DFT results

[DFT-r2SCAN] glassy Fe69Sc12Zr19 (remark: a learned potential made the glass; this method failed its lab check): lattice thermal conductivity at 300 K = 0.71 W/mK
[DFT-r2SCAN] glassy B10Co8Fe82 (remark: a learned potential made the glass; this method failed its lab check): lattice thermal conductivity at 300 K = 1 W/mK
[DFT-r2SCAN] glassy Al20B24Co41Fe15 (remark: a learned potential made the glass; this method failed its lab check): lattice thermal conductivity at 300 K = 0.84 W/mK
[DFT-r2SCAN] glassy B20Co31Fe49 (remark: a learned potential made the glass; this method failed its lab check): lattice thermal conductivity at 300 K = 0.91 W/mK